According to RPBE//r2SCAN+rVV10, the reaction O-H* + (O)2Ti(NMe2)2* → (O)3Ti(NMe2)* + HNMe2 (later ligand exchange; following O-H* + Ti(NMe2)4 → O-Ti(NMe2)3* + HNMe2 and then O-H* + O-Ti(NMe2)3* → (O)2Ti(NMe2)2* + HNMe2; the grafted Ti is bonded to two O of the surface) on hydroxylated anatase TiO$_2$(001) with 4.7 terminal OH/nm² (1.28 nm² cell) (remark: r2SCAN+rVV10 missed its lab check on barriers; a lower path may exist; the proton has already passed before the step; the starting fragment isn't quite the equation's) has an energy barrier from a local minimum to a saddle point, largest along the path of 0.77 eV.